{"compound": "AlBN₂", "space_group": "Amm2", "method": "r2SCAN+rVV10", "remark": "doubtful: the cell and its end members may not have kept one structure", "energy relative to the composition-weighted average of BN and AlN in their P-6m2 forms [meV atom⁻¹]": 215.0}
{"compound": "Al₅BN₆", "space_group": "P-62m", "method": "vdW-DF-C09", "remark": "doubtful: it includes the strain energy of another functional's geometry", "energy relative to the composition-weighted average of BN and AlN in their P-6m2 forms [meV atom⁻¹]": 137.5}